First-principles data

* MgCdHgTe3 (space group Cm), (010) surface, 6.9 Å film: LDA ionization energy 5.47 eV
* SrAuBi (space group F-43m), (110) surface, 7.5 Å film: r²SCAN ionization energy 3.97 eV